Calculated properties

r²SCAN+U run on CuScF5 (space group C2/c) finished: magnitude of CQ(Sc) = 11.6 MHz, max. NQR freq. (Sc) = 2.48 MHz
r²SCAN+rVV10 run on CsAlThSe4 (space group P21/m) finished: magnitude of CQ(Al) = 3.86 MHz, max. NQR freq. (Al) = 1.07 MHz, Th-site Vzz = 30.0 ×10²¹ V/m², EFG asymmetry parameter η at the Th site = 0.93, magnitude of CQ(Th) = 2255 MHz, max. NQR freq. (Th) = 603 MHz